Computed values

Formula & Symmetry & Functional & Atomic volume [Å³/atom] \\
\hline
GaInN$_{2}$ & Pmn2$_{1}$ & PET-MAD-S 1.6 (machine-learned potential) & 13 \\